Calculated properties

formula	symmetry	case	measured	method	remark	result
Be₂CsF₈Na₂Rb	P3	-	-	GGA-PBEsol	-	polycrystalline transverse sound velocity 1.730 km s⁻¹; ΘD (elastic) 224.9 K
orthorhombic TiNiSi	Pnma	(100) surface, 12.3 Å film	-	GGA-PBEsol	-	density of states N(E) averaged over approximately EF ± 0.2 eV 0.597 states/eV per atom
CaMnSi	P4/nmm	(100) surface, d_slab = 5.9 Å	-	DFT-LDA	-	magnetic moment per atom 0.60 Bohr magnetons per atom
ZrO2	Pca21	(100) surface, 5.3 Å film	ZrO2 (phase not stated): electron affinity 2.4 eV	r²SCAN	-	E_vac − E_CBM 3.42 eV
C₄HfNb₂Ta	Cmmm	-	-	GGA-PBE	-	density of states N(E) averaged over approximately EF ± 0.4 eV 0.325 states/eV per atom
O₃PdSe	-	sheet	-	GGA-PBE	-	E_vac − E_CBM 4.28 eV
Cs₂GeI₆Pb	P4/m	-	-	GGA-PBE	-	hole effective mass mh* harmonically averaged over directions 0.157 mₑ; VRH shear modulus G 7.42 GPa; E_VRH 19.25 GPa; maximum zone-centre phonon frequency ω_max of the modelled cell 108.7 cm-1; VRH Poisson's ratio 0.298; longitudinal sound velocity vl (polycrystalline) 2.366 km s⁻¹
wurtzite MgSe	P6₃mc	(11-20) surface, d_slab = 4.2 Å	-	HSE06@PBE	-	E_vac − E_CBM 3.00 eV
GeO₆Si₂	C2	aluminum substituting for germanium, sublattice concentration 1/4	-	GGA-PBEsol	-	ΔE_sub -0.99 eV
ordered Sn₀.₂₅Ge₀.₇₅	P3m1	-	-	r²SCAN	-	a-axis length 4.169 angstrom; length of lattice vector c 13.71 angstrom; density ρ 5.416 g cm⁻³; nearest-neighbor distance averaged over all atoms 2.524 angstrom; mean Ge–neighbor distance (4 nearest neighbors) 2.545 angstrom
CoNiPd	P3m1	-	-	MACE-MPA-0 (machine-learned potential)	without LO-TO splitting	highest-frequency Γ mode without LO–TO splitting 253 cm-1
Sn3Ge5	R3	-	-	PBE+rVV10L	-	density of states N(E) averaged over approximately EF ± 0.4 eV 0.396 states/eV per atom